Calculated properties

Q: What does PET-OMAD-S (machine-learned potential) give for ordered W₀.₅Mo₀.₅N (P3̄m1) (uniaxially strained by +1.5% along [11̄00])?
A: The cell volume per atom is 9.9 Å3/atom.

Q: What does DFT-PBE give for Hf₂Si (R3̄m) (in the Ti₂Si lattice)?
A: The average nearest-neighbor distance is 2.472 Å and the mean distance d_avg of the 3 nearest atoms from the Hf site is 2.472 Å.